Computed values

Task: estimate the PET-OMat-S (machine-learned potential) result for Ag1 Al3 Cu2 (space group Fmm2) (+1.6% biaxial strain in (001), no Poisson relaxation).
Answer: E(ε) − E(0) 4.853 meV atom⁻¹ and mean in-plane stress σ∥ (positive = tensile) 3.064 GPa

Task: estimate the PBEsol+D3(BJ) result for Ag2 In4 Li1 Na1 S8 (space group C2) (ε_biax = +4.5% in the (001) plane) (remark: doubtful: it includes the strain energy of another functional's geometry).
Answer: E(ε) − E(0) 28.17 meV atom⁻¹

Task: estimate the HSEsol result for N1 Sc1 (space group Fm-3m) (using the InN cell parameters).
Answer: calculated bandgap 1.01 eV
In the lab, unstrained N1 Sc1 (Fm-3m) shows a band gap of 0.9 eV.

Task: estimate the PET-MAD-S 1.6 (machine-learned potential) result for Y4AlN5 (space group R-3m).
Answer: elastic stiffness coefficient c44 111.7 GPa, Poisson's ratio (Voigt–Reuss–Hill average) 0.265, longitudinal wave velocity of the polycrystalline aggregate 7.109 km/s, isotropic aggregate VS 4.018 km/s and elastic Debye temperature θD 560.1 K

Task: estimate the PET-MAD-S 1.6 (machine-learned potential) result for Hf1 N3 Zr2 (space group I4/mmm) (ε_biax = -2% in the (100) plane).
Answer: E(ε) − E(0) 12.79 meV atom⁻¹ and mean in-plane stress σ∥ (positive = tensile) -8.794 GPa

Task: estimate the PBEsol result for Bi1 Mg2 N4 Sb1 (space group I-4m2).
Answer: crystal density 7.305 g/cm³, mean nearest-neighbour distance 2.286 Å, cell parameter a 4.589 Å, lattice constant c 9.401 Å and average of the 6 shortest interatomic distances from the Sb site 2.297 Å

Q: What does r2SCAN give for Ba1 O2 Pd1 (space group P4/mmm)?
A: The volume per atom is 15.9 Å³ per atom.

Q: What does GFN1-xTB (tight binding) give for C1 Ge1 Si2 (space group R3m) (ε_biax = +1.6% in the (0001) plane)?
A: The D(E) averaged from about 0.2 eV below to about 0.2 eV above EF is 0.086 states/eV per atom, the E(ε) − E(0) is 4.902 meV atom⁻¹ and the mean in-plane stress σ∥ (positive = tensile) is 2.971 GPa.

Q: What does PBE give for C1 Hf3 N3 Zr1 (space group I4mm)?
A: The calculated bandgap is 0.00 eV.

Q: What does PBEsol give for CrHfCN (space group P4/mmm)?
A: The D(E) averaged from about 0.2 eV below to about 0.2 eV above EF is 0.490 states/eV per atom, the average band velocity magnitude at EF is 3.772 10⁵ m/s, the spin polarisation near the Fermi level is 46.43 %, the Voigt–Reuss–Hill shear modulus is 167.9 GPa, the Young's modulus E in the Hill approximation is 412.2 GPa and the elastic stiffness coefficient c11 is 510.5 GPa.

Q: What does PBE give for Be1 K1 Sb1 (space group P63/mmc)?
A: The calculated minimum direct band gap is 1.218 eV.

Q: What does PBE+D3(BJ) give for S1 Se1 Sn1 (space group P-3m1)?
A: The calculated minimum direct band gap is 1.154 eV.

Q: What does SevenNet-l3i5 (machine-learned potential) give for Sc2ZnSi (space group P4/mmm)?
A: The formation energy per atom is -0.57 eV/atom.

Q: What does PET-OMAD-S (machine-learned potential) give for Ag9 Bi1 Ge1 In1 (space group P3m1)?
A: The formation energy per atom is 0.04 eV/atom.

Q: What does PW91 give for Al2 B3 N5 (space group Cm) (ε_biax = -4.5% in the (001) plane)?
A: The calculated minimum direct band gap is 2.728 eV.

Task: estimate the LAK result for O6 Ti1 Zn2 Zr1 (space group R-3) (ordered R-3 structure with 100% unlike-atom pairs).
Answer: calculated bandgap 3.65 eV